{"formula": "Rb3Mn2Cl7", "sg": "I4/mmm", "case": "(101) surface, ending in half a plane of Rb over Cl, Rb and Cl", "xc": "r2SCAN+U+rVV10", "outer atoms move out from slab middle (Rb) [Å]": -0.33}
{"formula": "Sr2MnGe2O7", "sg": "P-421m", "case": "(100) surface, ending in O over Sr", "xc": "r2SCAN+U", "outer atoms move out from slab middle (O) [Å]": -0.37}
{"formula": "C₁₇H₉Cl₂NO₃Pb", "sg": "P1̄", "case": "(100) facet, top layer Cl, then H", "xc": "r2SCAN+rVV10", "outer atoms move out from slab middle (Cl) [Å]": -0.68}
{"formula": "Al1 B2 O6 Sc1", "sg": "R3̄", "case": "(21̄1̄6) facet, top layer O, then B, O, O, O, ScAl and O", "xc": "r²SCAN", "outer atoms move out from slab middle (O) [Å]": -1.65}
{"formula": "PdCrSbO6", "sg": "P42nm", "case": "(110) surface, ending in 3 O over Pd2Cr2Sb2O6", "xc": "r2SCAN+U", "outer atoms move out from slab middle (O) [Å]": 0.00}
{"formula": "Hf1 O7 V2", "sg": "Pa3̄", "case": "(100) facet, top layer O, then V", "xc": "r²SCAN", "outer atoms move out from slab middle (O) [Å]": -0.14}
{"formula": "Si2 Ta3", "sg": "P4/mbm", "case": "(110) facet, top layer half a layer of Ta₂Si₂, then Si", "xc": "r²SCAN", "outer atoms move out from slab middle (Si) [Å]": -0.08, "outer atoms move out from slab middle (Ta) [Å]": -0.36}
{"formula": "Ba2 H6 Ru1", "sg": "Fm3̄m", "case": "(111) facet, top layer Ba, then 3 H", "xc": "r²SCAN", "outer atoms move out from slab middle (Ba) [Å]": -0.06}
{"formula": "Ag1 Cl3 Cs2", "sg": "Pnma", "case": "(001) facet, top layer Cs, then Cl", "xc": "r2SCAN+rVV10", "outer atoms move out from slab middle (Cs) [Å]": -0.30}
{"formula": "Ba2 Ho1 In1 Se5", "sg": "Cmc2₁", "case": "(010) facet, top layer Se, then InSe", "xc": "r2SCAN+rVV10", "outer atoms move out from slab middle (Se) [Å]": -0.03}
{"formula": "Cu1 S7 Sn1 Y3", "sg": "P6₃", "case": "(112̄0) facet, top layer half a layer of Cu₂Sn₂S₂, then YS₂", "xc": "r²SCAN", "outer atoms move out from slab middle (Cu) [Å]": -0.77, "outer atoms move out from slab middle (Sn) [Å]": -0.63, "outer atoms move out from slab middle (S) [Å]": 0.17}
{"formula": "NaLaTiO4", "sg": "P4/nmm", "case": "(100) surface, ending in NaLaTiO4 over NaLaTiO4", "xc": "r²SCAN", "outer atoms move out from slab middle (Na) [Å]": -0.34, "outer atoms move out from slab middle (La) [Å]": -0.19, "outer atoms move out from slab middle (Ti) [Å]": -0.07}